MoTaS2Se2 (No. 10), two-dimensional (2D) nanosheet, 2-layer by LDA → work function 5.78 eV
Co3RuLa2 (No. 194), point defect Ir_Ru, on 1 of 6 sublattice sites by r2SCAN → lattice constant a 5.189 Å, lattice constant c 8.506 Å, mean distance from the doped site to its 6 nearest neighbours 2.579 Å, change in volume per atom 0.029 %
SrMo6Se8 (R-3), W substituting for Mo, 1 in 12 by PBEsol → density of states within about 0.4 eV of the Fermi level 0.425 states/eV per atom
BaO6Br2 (No. 15), neutral point defect V_Br, 36-atom simulation cell by mBEEF → calculated widest gap near the Fermi level 1.706 eV, calculated gap between filled and empty levels 1.706 eV